DFT results

crystal; system; functional; remark; result
polar orthorhombic (Pca21) ZrO2 with Sc on 6.25% of the cation sites and Ta on 6.25% of the cation sites; stress-free, one quasi-random Zr28Sc2Ta2O64 cell, single domain, axis 1 the long one and 3 along the polarization as counted from fluorite; DFT-HSE06; not checked against measurements; "elastic stiffness constant C11 338 GPa; elastic stiffness constant C22 400 GPa; elastic stiffness constant C33 394 GPa; elastic stiffness constant C23 128 GPa; elastic stiffness constant C13 94 GPa; elastic stiffness constant C12 129 GPa"
Hf0.5Zr0.5O2:Ge (Pca2₁, Ge on 6.25% of cation sites); one Hf15Zr15Ge2O64 quasi-random supercell as a single-domain (111) film, equibiaxial strain of 0%, Voigt axes set with 1 on the long axis and 3 on the polarization vector counted from the fluorite structure; r2SCAN+rVV10; not checked against measurements; "elastic stiffness constant C11 314 GPa; elastic stiffness constant C22 385 GPa; elastic stiffness constant C33 388 GPa; elastic stiffness constant C23 133 GPa; elastic stiffness constant C13 95 GPa; elastic stiffness constant C12 122 GPa"
polar orthorhombic (Pca21) Hf0.5Zr0.5O2; one Hf16Zr16O64 quasi-random supercell as a single-domain (101) film, equibiaxial strain of +3%, Voigt axes set with 1 on the long axis and 3 on the polarization vector counted from the fluorite structure; DFT-PBEsol; not checked against measurements; "elastic stiffness constant C11 230 GPa; elastic stiffness constant C22 354 GPa; elastic stiffness constant C33 350 GPa; elastic stiffness constant C23 95 GPa; elastic stiffness constant C13 53 GPa; elastic stiffness constant C12 53 GPa"
wurtzite GaN with Mg on 8.33% of the cation sites and Nb on 4.17% of the cation sites; stress-free, one quasi-random Ga42Mg4Nb2N48 cell, single domain; r2SCAN+rVV10; not checked against measurements; "elastic stiffness constant C11 334 GPa; elastic stiffness constant C12 132 GPa; elastic stiffness constant C13 102 GPa; elastic stiffness constant C33 353 GPa; elastic stiffness constant C44 89 GPa"
Hf0.5Zr0.5O2:Ti (Pca2₁, Ti on 6.25% of cation sites); at zero stress, single quasirandom Hf15Zr15Ti2O64 supercell without domain walls, tensor axes: 1 long axis, 3 along P (P = 0 in fluorite); DFT-PBEsol; not checked against measurements; "elastic stiffness constant C11 340 GPa; elastic stiffness constant C22 376 GPa; elastic stiffness constant C33 367 GPa; elastic stiffness constant C23 119 GPa; elastic stiffness constant C13 95 GPa; elastic stiffness constant C12 129 GPa"
wz-AlN:Mg,Ta with 16.7% Mg and 8.33% Ta as percentages of all cation sites; (0001) monodomain film, in-plane biaxial strain 0%, a single quasi-random Al36Mg8Ta4N48 configuration; DFT-r2SCAN; not checked against measurements; "elastic stiffness constant C11 339 GPa; elastic stiffness constant C12 131 GPa; elastic stiffness constant C13 110 GPa; elastic stiffness constant C33 285 GPa; elastic stiffness constant C44 105 GPa"
wurtzite AlN with Ti on 2.08% of the cation sites and C on 2.08% of the anion sites; stress-free, one quasi-random Al47TiCN47 cell, single domain; DFT-r2SCAN; not checked against measurements; "elastic stiffness constant C11 401 GPa; elastic stiffness constant C12 139 GPa; elastic stiffness constant C13 106 GPa; elastic stiffness constant C33 373 GPa; elastic stiffness constant C44 122 GPa"
wz-Al0.75Sc0.25N:Zn,Hf with 4.17% Zn and 4.17% Hf as percentages of all cation sites; zero external stress, random alloy modelled by one Al32Sc12Hf2Zn2N48 SQS, no domain walls; r2SCAN+rVV10; not checked against measurements; "elastic stiffness constant C11 315 GPa; elastic stiffness constant C12 148 GPa; elastic stiffness constant C13 132 GPa; elastic stiffness constant C33 232 GPa; elastic stiffness constant C44 99 GPa"
polar orthorhombic (Pca21) ZrO2 with Ga on 6.25% of the cation sites and compensating vacancies on 1.56% of the O sites; (111) film at +1% biaxial strain, one quasi-random Zr30Ga2O63 cell, single domain, axis 1 the long one and 3 along the polarization as counted from fluorite; DFT (LDA); not checked against measurements; "elastic stiffness constant C11 326 GPa; elastic stiffness constant C22 378 GPa; elastic stiffness constant C33 384 GPa; elastic stiffness constant C23 132 GPa; elastic stiffness constant C13 109 GPa; elastic stiffness constant C12 136 GPa"
Pca2₁ ZrO2 with Ge on 12.5% of cation sites, the dopants filling neighbouring cation planes one after another along a; zero external stress, Zr28Ge4O64 periodic cell, one domain, index 1 for the long axis and 3 for the polar axis, pointing along P relative to fluorite; DFT-PBEsol; not checked against measurements; "elastic stiffness constant C11 323 GPa; elastic stiffness constant C22 348 GPa; elastic stiffness constant C33 353 GPa; elastic stiffness constant C23 126 GPa; elastic stiffness constant C13 105 GPa; elastic stiffness constant C12 134 GPa"
wz-AlN:Ca,V with 4.17% Ca and 2.08% V as percentages of all cation sites; zero external stress, random alloy modelled by one Al45Ca2VN48 SQS, no domain walls; DFT-HSE06; not checked against measurements; "elastic stiffness constant C11 374 GPa; elastic stiffness constant C12 138 GPa; elastic stiffness constant C13 114 GPa; elastic stiffness constant C33 342 GPa; elastic stiffness constant C44 112 GPa"
polar orthorhombic (Pca21) Hf0.5Zr0.5O2 with Mg on 3.12% of the cation sites and W on 3.12% of the cation sites; stress-free, one quasi-random Hf15Zr15MgWO64 cell, single domain, axis 1 the long one and 3 along the polarization as counted from fluorite; DFT-r2SCAN; not checked against measurements; "elastic stiffness constant C11 325 GPa; elastic stiffness constant C22 387 GPa; elastic stiffness constant C33 381 GPa; elastic stiffness constant C23 122 GPa; elastic stiffness constant C13 89 GPa; elastic stiffness constant C12 123 GPa"
wurtzite AlN with In on 8.33% of the cation sites, with the dopants filling whole columns along c; stress-free, Al44In4N48 cell, single domain; r2SCAN+rVV10; not checked against measurements; "elastic stiffness constant C11 387 GPa; elastic stiffness constant C12 138 GPa; elastic stiffness constant C13 106 GPa; elastic stiffness constant C33 376 GPa; elastic stiffness constant C44 113 GPa"
wz-AlN:Mg,V with 33.3% Mg and 16.7% V as percentages of all cation sites; zero external stress, random alloy modelled by one Al24Mg16V8N48 SQS, no domain walls; DFT (LDA); "not checked against measurements; the gap is narrow, which makes responses unsure"; "elastic stiffness constant C11 284 GPa; elastic stiffness constant C12 132 GPa; elastic stiffness constant C13 117 GPa; elastic stiffness constant C33 162 GPa; elastic stiffness constant C44 84 GPa"
wurtzite AlN with In on 25% of the cation sites; stress-free, one quasi-random Al36In12N48 cell, single domain; DFT-PBEsol; not checked against measurements; "elastic stiffness constant C11 324 GPa; elastic stiffness constant C12 127 GPa; elastic stiffness constant C13 102 GPa; elastic stiffness constant C33 325 GPa; elastic stiffness constant C44 89 GPa"
wurtzite ZnS with Cd on 25% of the cation sites; stress-free, one quasi-random Zn36Cd12S48 cell, single domain; DFT-PBEsol; not checked against measurements; "elastic stiffness constant C11 113 GPa; elastic stiffness constant C12 57 GPa; elastic stiffness constant C13 47 GPa; elastic stiffness constant C33 132 GPa; elastic stiffness constant C44 24 GPa"
indium-doped wurtzite AlN (41.7% of cation sites); zero external stress, random alloy modelled by one Al28In20N48 SQS, no domain walls; r2SCAN+rVV10; not checked against measurements; "elastic stiffness constant C11 310 GPa; elastic stiffness constant C12 127 GPa; elastic stiffness constant C13 104 GPa; elastic stiffness constant C33 320 GPa; elastic stiffness constant C44 82 GPa"
Hf-substituted wurtzite GaN (cation-site fraction 12.5%) with compensating cation vacancies (cation-site fraction 4.17%); zero external stress, random alloy modelled by one Ga40Hf6N48 SQS, no domain walls; DFT-HSE06; not checked against measurements; "elastic stiffness constant C11 308 GPa; elastic stiffness constant C12 130 GPa; elastic stiffness constant C13 101 GPa; elastic stiffness constant C33 291 GPa; elastic stiffness constant C44 87 GPa"
wurtzite ZnO with Be on 8.33% of the cation sites; (0001) film at -1% biaxial strain, one quasi-random Zn44Be4O48 cell, single domain; r2SCAN+rVV10; not checked against measurements; "elastic stiffness constant C11 224 GPa; elastic stiffness constant C12 138 GPa; elastic stiffness constant C13 122 GPa; elastic stiffness constant C33 255 GPa; elastic stiffness constant C44 39 GPa"
Hf0.5Zr0.5O2:Ce (Pca2₁, Ce on 12.5% of cation sites); one Hf14Zr14Ce4O64 quasi-random supercell as a single-domain (111) film, equibiaxial strain of +2%, Voigt axes set with 1 on the long axis and 3 on the polarization vector counted from the fluorite structure; DFT (LDA); not checked against measurements; "elastic stiffness constant C11 332 GPa; elastic stiffness constant C22 378 GPa; elastic stiffness constant C33 373 GPa; elastic stiffness constant C23 131 GPa; elastic stiffness constant C13 111 GPa; elastic stiffness constant C12 132 GPa"
wurtzite polymorph of AlN with As substituting for 8.33 of every 100 anions; fully relaxed Al48N44As4 supercell, single-domain; DFT-PBEsol; not checked against measurements; "elastic stiffness constant C11 332 GPa; elastic stiffness constant C12 128 GPa; elastic stiffness constant C13 92 GPa; elastic stiffness constant C33 340 GPa; elastic stiffness constant C44 96 GPa"
wz-GaN:Zn,Ti with 4.17% Zn and 4.17% Ti as percentages of all cation sites; zero external stress, random alloy modelled by one Ga44Zn2Ti2N48 SQS, no domain walls; DFT (LDA); not checked against measurements; "elastic stiffness constant C11 353 GPa; elastic stiffness constant C12 140 GPa; elastic stiffness constant C13 106 GPa; elastic stiffness constant C33 388 GPa; elastic stiffness constant C44 91 GPa"
vacancy-compensated Sm-doped Pca2₁ HfO2, Sm on 6.25% of cation sites and vacancies on 1.56% of O sites; at zero stress, single quasirandom Hf30Sm2O63 supercell without domain walls, tensor axes: 1 long axis, 3 along P (P = 0 in fluorite); DFT (LDA); not checked against measurements; "elastic stiffness constant C11 400 GPa; elastic stiffness constant C22 392 GPa; elastic stiffness constant C33 381 GPa; elastic stiffness constant C23 133 GPa; elastic stiffness constant C13 131 GPa; elastic stiffness constant C12 164 GPa"
vacancy-compensated Ba-doped Pca2₁ HfO2, Ba on 6.25% of cation sites and vacancies on 3.12% of O sites; one Hf30Ba2O62 quasi-random supercell as a single-domain (001) film, equibiaxial strain of +2%, Voigt axes set with 1 on the long axis and 3 on the polarization vector counted from the fluorite structure; r2SCAN+rVV10; not checked against measurements; "elastic stiffness constant C11 232 GPa; elastic stiffness constant C22 310 GPa; elastic stiffness constant C33 319 GPa; elastic stiffness constant C23 89 GPa; elastic stiffness constant C13 61 GPa; elastic stiffness constant C12 57 GPa"